Calculated properties

Compound; Symmetry; System; Theory; Remark; Minimum optical phonon frequency ω_min at the Γ point (imaginary modes negative) [cm-1]
triclinic C₄H₁₂P₁₀S₈; #2; under 1 GPa; PET-MAD-S 1.6+D3(BJ) (machine-learned potential); doubtful: it relaxed to a cell whose proportions differ from the given one's by over 8%; 52.86
tetragonal C₂SiTa; #115; cell parameters taken from TiSiC₂; DFT (PBEsol); -; 175.1
hexagonal C₂InNb₄Sn; #187; -; DFT (PBEsol); -; 71.56
monoclinic MgSe₆Sn₅; #12; -; MACE-MPA-0 (machine-learned potential); -; 42.05